Calculated properties

When the gas-phase ion-pair formation e⁻ + CHFBr2 → CHBr2⁺ + F⁻ + e⁻ is calculated with ωB97M-V//ωB97X-D3(BJ) (remark: not checked against measurements), the E_th (thermochemical, 0 K) is 9.34 eV. We ran HSE06 (partly with r2SCAN force constants) + T-matrix and Boltzmann transport on Al on Mg's site in MgO in Fm-3m (charge +1, no free-carrier scattering, 1e20 defects/cm³, 300 K, relaxation-time approximation) (remark: the same calculation in r2SCAN missed its lab check on dopants that give free carriers; the defect's scattering is probably a little low) and found that its vibrational frequency below which modes carry 50% of the phonon heat flux is 6.1 THz and its phonon MFP at 50% thermal conductivity accumulation is 40 nm.